Q: What does r²SCAN+rVV10//rev-vdW-DF2 give for the reaction C2H2* + O* → CHC* + OH* on Rh(211) (remark: not checked against measurements; the slab's lower magnetic state isn't used)?
A: The surface reaction energy ΔE, each adsorbate in its own cell is -0.64 eV.